- rutile TiO2 (P42/mnm), Sn on Ti's site: DD-RSH-CAM (remark: not converged with the cell's size) photoluminescence linewidth at 300 K for recombination of a conduction-band electron with the defect in charge state +1 0.73 eV
- an isolated pair of neutral Mo and Xe atoms, lowest electronic state found, head-on collision, by centre-of-mass energy: scalar-relativistic ωB97M-V (remark: not checked against measurements) minimum internuclear distance at a collision energy of 1 eV 2.543 Å, minimum internuclear distance at a collision energy of 3 eV 2.206 Å, minimum internuclear distance at a collision energy of 10 eV 1.872 Å, minimum internuclear distance at a collision energy of 30 eV 1.582 Å, minimum internuclear distance at a collision energy of 100 eV 1.265 Å, minimum internuclear distance at a collision energy of 300 eV 0.981 Å
- the second transition state in the aqueous cleavage of the Si-O bond of Si(OSiH3)3-OH (a cluster model of SiO2) by F⁻, 3 further explicit waters, etchant at 1 mol/L, associative path; at this point: Si-O breaks and H transfer: ωB97M-V/SMD//B3LYP-D4 bond order (Wiberg) of the Si–O linkage to the departing fragment 0.04, intrinsic atomic orbital partial charge on the central silicon atom 1.99 e, leaving-oxygen IAO charge -0.85 e
- magnesium-doped wurtzite ZnO (16.7% of cation sites), (0001) film, 0% biaxial strain, one Zn<sub>40</sub>Mg<sub>8</sub>O<sub>48</sub> SQS, lowest-barrier unconstrained switching path found, 48 f.u.: LDA (remark: not checked against measurements) polarization switching barrier 64.4 meV per formula unit
- amorphous InGaZnO_x (In/Ga/Zn molar ratio 2/1/1), O atom (bonded to 1 In and 2 Ga; 2.75 Å from the defect) at interstitial H (charge -1; as a hydroxyl; nearest metals In at 2.5 Å, In at 2.7 Å, Zn at 2.7 Å, In at 2.8 Å and Ga at 3.0 Å): HSE06 on r2SCAN geometries (remark: such values missed their lab check; a learned potential made the glass; metals trap two of the electrons, and in HSE06 such forms are almost never as stable as charge +1; includes a lasting rearrangement of the glass) ¹⁷O quadrupole coupling C_Q (eQV_zz/h) 6.28 MHz
- gaseous AlFBr, name: bromofluoroaluminium: binary-encounter-Bethe (BEB) theory on Hartree-Fock orbitals with an ωB97M-V threshold (remark: not checked against measurements) 70 eV total electron ionisation (EI) cross-section 7.52 Å², 100 eV total electron ionisation (EI) cross-section 7.17 Å², 200 eV total electron ionisation (EI) cross-section 5.57 Å², 500 eV total electron ionisation (EI) cross-section 3.25 Å², 1000 eV total electron ionisation (EI) cross-section 1.96 Å²
- clean TiN(100), reaction Ru(dmbd)(CO)3 → Ru(dmbd)(CO)2* + CO* (Ru(dmbd)(CO)3 = tricarbonyl(2,3-dimethylbutadiene)ruthenium) at a full inhibitor layer of acetic acid (bound by AcOH → C2H3O2* + ½ H2; 5.6 per nm²), A = 1.78 nm², P = 10 Pa: transition-state theory on optB88-vdW//r2SCAN+rVV10 (remark: not checked against measurements; from a constrained structure, not a true saddle; its electronic state is in doubt; with estimated vibrations) k<sub>B</sub> T² d ln k/dT for the reaction from the adsorbed state at 250 °C 3.28 eV, log10 of the rate constant from the adsorbed state in s⁻¹ at 250 °C -19.8
- hexagonal gallium mononitride, chlorine replacing nitrogen (Cl<sub>N</sub>), defects of charge +2 at 1×10²⁰ cm⁻³, no scattering by free electrons or holes, mean over crystal directions: PBEsol (partly with r2SCAN force constants) + T-matrix and Boltzmann transport (remark: the same calculation in r2SCAN missed its lab check on dopants that give free carriers; the defect's scattering is probably a little low) κ<sub>L</sub> (300 K, defect IFC perturbation only) 120 W m-1 K-1
- Y–O bond cleavage in Y(OH)F(H<sub>2</sub>O)-OY(OH)<sub>2</sub>(H<sub>2</sub>O) (a cluster model of Y<sub>2</sub>O<sub>3</sub>) by HCl in aqueous solution, route starting with metal binding of the new group, in 1 M pre-associated etchant with 3 extra explicit solvent waters: PBE0-D3(BJ)/SMD//B3LYP-D4 (remark: this method missed its lab check; the change with temperature is unreliable; the metal has fewer neighbors than in many solids, so may react far more easily than its film; the metal may hold too few waters; ωB97M-V's barriers on metals are below measured ones; forms with a further bridge, which can be much lower, were left out) lg(k/s⁻¹) per bond from Eyring theory at 80 °C and c(preassociated etchant) = 1 mol/L 6.7
- α-quartz silicon(IV) oxide (P3<sub>2</sub>21), sulfur–carbon complex (S<sub>O</sub>–C<sub>O</sub>), charge state 0: r2SCAN Bader charge of one O atom 4.1 Å from the defect center -1.61 e, Bader charge of one O atom 4.6 Å from the defect center -1.61 e
- gas-phase dissociative ionization e⁻ + MeCp → C5H4⁺ (SMILES [C]1C=CC=C1) + CH3 + 2 e⁻, parent molecule: methylcyclopentadienyl radical: PBE0-D3(BJ)//ωB97X-D3(BJ) (remark: not checked against measurements) 0 K thermochemical limit for the reaction 12.95 eV
- Cl-passivated Si(100)-2×1 with each dimer atom bonded to one Cl, reaction PCl3 → PCl2* + Cl* (opening one of the surface's Si-Si bonds), A = 1.18 nm², P = 10 Pa: transition-state theory on HSE06-D3(BJ)//r2SCAN+rVV10 (remark: r2SCAN+rVV10 missed its lab check on sticking probabilities) k<sub>B</sub> T² d ln k/dT for the reaction from the adsorbed state at 250 °C 2.27 eV, log10 of the rate constant from the adsorbed state in s⁻¹ at 250 °C -9.5, log10 of the reverse rate constant in s⁻¹ at 250 °C 4.7, log10 of the one-way (forward) rate per site in s⁻¹ at 250 °C, with no reverse reaction -18.6